Calculated properties

Calculations on the reaction O-H* + Ru(EtCp)2 → O-Ru(EtCp)* + EtCpH (Ru(EtCp)2 = bis(ethylcyclopentadienyl)ruthenium) at a full inhibitor layer of trimethoxy(propyl)silane (bound by Si(nPr)(OMe)3 + H* → SiC5H13O2* + CH4O; 2.3 per nm²), less one molecule per cell, on monoclinic ZrO2(-111), hydroxylated (4.5 bridging OH per nm²) (1.33 nm² cell) with optB88-vdW//r2SCAN+rVV10 (remark: not checked against measurements) yield a ΔE‡ relative to the separated reactants of 1.50 eV, an activation barrier from the adsorbed state of 2.95 eV, a shift of the transition-state energy by the inhibitor, inhibited less uninhibited surface, each at its best site of 0.97 eV, a final-state energy with products adsorbed, relative to reactants at infinite separation of 0.91 eV and an E(separated products) − E(separated reactants) of 0.67 eV. Calculations on an isolated pair of neutral Ni and Ru atoms (lowest electronic state found, relative to the separate atoms) with scalar-relativistic MP2 (remark: not checked against measurements; less sure, as one determinant describes the pair poorly; far from CCSD(T), as second order isn't enough) yield a potential energy of interaction with the atoms 1.3 Å apart of 20.58 eV. With ωB97M-V/SMD//B3LYP-D4 with 12 explicit outer waters, we obtain for H⁺ release from aqueous [Cu(C6H5N3)(H2O)2]⁺ with elimination of H2O to form dissolved [Cu(C6H4N3)(H2O)] (ligand, in any protonation state: benzotriazole) (remark: this method missed its lab check; the method's mean absolute error on like measurements is 1.6 log units) a −log Ka at 25 °C of 4.7 and a standard Gibbs free energy of reaction at 25 °C of 27.0 kJ/mol. Calculations on an H atom (of a hydroxyl; nearest O at 0.966 and 2.24 Å; its O has Zn at 2.03 Å (which has 5 O), In at 2.15 Å (5 O), In at 2.30 Å (6 O)) at an O vacancy holding two H (charge +2; as one H on metal and a hydroxyl; the missing O was bonded to 4 In and 1 Zn; nearest metals Zn at 2.0 Å, In at 2.3 Å, In at 2.6 Å, In at 2.7 Å and In at 2.8 Å) in amorphous In-Zn oxide (In:Zn = 5:1) with DFT (r2SCAN) (remark: such values missed their lab check, which had only other elements; a learned potential made the glass) yield a ²H NMR quadrupolar coupling parameter C_Q of 0.298 MHz and an electric-field-gradient (EFG) asymmetry η of 0.01. Calculations on the removal of one surface atom as PF3(g) on initially bare InP(110), after adsorbing 5.4 F per nm² (1.47 nm² cell) with r2SCAN+rVV10 (remark: not checked against measurements; a rebuilt layer, which a real surface needn't reach; an upper bound) yield an energy cost of removal at the easiest site found, with any ligands abstracted from the surface of 3.26 eV. With DFT (r2SCAN), we obtain for Mg-doped Σ13 (431)[-111] symmetric tilt grain boundary in bcc Mo (one solute atom per 1.01 nm²) (remark: not checked against measurements) an E_seg^FS (substitutional site in bulk Mo → most stable site on either fracture surface, negative = bound) of -1.80 eV. Calculations on the gas-phase oxidative addition Pt(acac)2 + SiH4 → PtH(SiH3)(acac)2 (acac: acetylacetonate) with ωB97X-D3(BJ) yield a singlet TS entropy relative to isolated reactants (T = 298 K, p = 1 bar) of -112.5 J/(mol K) and a ΔE_ZPE (singlet TS minus separated reactants) of 0.1 kJ/mol. With HSE06 on r2SCAN geometries, we obtain for a Ga atom (neighbours O at 1.82, 1.85 and 1.87 Å; nearest metal Zn at 2.81 Å; 1.49 Å from the defect) with the most spin in its sphere at an O vacancy (charge +1; the missing O was bonded to 1 In, 1 Ga and 1 Zn; nearest metals Ga at 1.5 Å, Zn at 2.0 Å, In at 2.4 Å, Zn at 3.0 Å and In at 3.6 Å) in amorphous InGaZnO4 of low density (5.24 g/cm³) (remark: not checked against measurements; a learned potential made the glass; this method's Ga and In couplings were 30 to 70% too small in two measured radicals; the isotropic part lacks core polarization; this form is never the stable one in HSE06) a ⁶⁹Ga Fermi-contact hyperfine constant of 1586 MHz, a principal value of A(⁶⁹Ga) with the smallest magnitude of 1517 MHz, a ⁶⁹Ga HFC tensor principal value of intermediate magnitude of 1519 MHz and a largest-magnitude principal value of the ⁶⁹Ga hyperfine tensor of 1723 MHz. With LAK on r2SCAN geometries, we obtain for an In atom (bonded to 5 O; to 6 O without the defect; 2.62 Å from the defect) at an O vacancy (charge 0; the missing O was bonded to 2 In and 2 Zn; nearest metals In at 1.4 Å, Zn at 1.8 Å, Zn at 2.6 Å, In at 2.6 Å and Zn at 3.1 Å) in amorphous 5:1:3 indium-gallium-zinc oxide (remark: such values missed their lab check, which had only other elements; a learned potential made the glass) a ¹¹⁵In quadrupolar coupling constant C_Q of 171 MHz. Calculations on V_O + N near the interface of a-HfO2 on a-InGa3Zn2O8 (1.0 Å into the amorphous HfO2 from interface 1) with DFT (r2SCAN) (remark: one site in one model; a metastable level in HSE06; includes a wider rearrangement of the stack; the same calculation in HSE06 missed its lab check) yield a Fermi level above the amorphous InGa3Zn2O8 VBM at which charge states +2 and +1 have equal formation energy of 1.48 eV and a Fermi level above the amorphous InGa3Zn2O8 VBM at which charge states +1 and 0 have equal formation energy of 1.42 eV. Calculations on a neutral As atom on Si's site in Si(001)-(2×1):H at an in-plane strain of +3.0% (2.51 nm² cell) with r2SCAN+rVV10 yield an average As–host bond length in the topmost atomic layer of 2.45 angstrom, a d_mean of the As–host bonds, As in the 2nd atomic layer of 2.45 angstrom, a mean length of the As atom's bonds to the host (in the third atomic layer (between the dimer rows)) of 2.50 Å, a mean length of the As atom's bonds to the host (in the third atomic layer (under a dimer row)) of 2.42 Å, a mean length of the As atom's bonds to the host (in the fourth atomic layer (between the dimer rows)) of 2.48 Å and a mean length of the As atom's bonds to the host (in the fourth atomic layer (under a dimer row)) of 2.42 Å. With ωB97M-V/SMD//B3LYP-D4 with no outer waters, we obtain for the aqueous conversion of [MoO2(C3H4O3)(OH)(H2O)]⁻ (distorted octahedral, singlet, ligand bound by 1 alcohol O and 1 carboxyl O) to [MoO2(C3H4O3)(OH)]⁻ (trigonal bipyramidal, singlet, ligand bound by 1 alcohol O and 1 carboxyl O) (balanced by liquid water; ligand, in any protonation state: L-lactate) (remark: not checked against measurements) a ΔG⦵ at 25 °C of -2.9 kJ/mol.